compound & symmetry & theory & median energy of the optical transitions [eV] \\
\hline
AgAlBaF$_6$ & No. 149 & TPSS & 13.83 \\